First-principles data

Crystal, Symmetry, Case, Method, Remark, Result
CuSnO2, P4mm, -, MACE-MPA-0 (machine-learned potential), doubtful: it includes the strain energy of another functional's geometry, ΔEf -0.95 eV/atom
BaSb2O6, P-31m, "neutral vacancy on the antimony sublattice, supercell of 27 atoms", DFT (PBE), -, cell spin magnetic moment 5 μ_B; highest spin magnetic moment among all atomic sites 0.718 μ_B
In4AlGa3P8, P3m1, -, DFT (PBEsol), -, cell volume per atom 22.7 A^3/atom
Cs2BrCl, R-3m, "(11-20) surface, 5.0 Å film", DFT (PBEsol), -, γ_surf 0.16 J/m2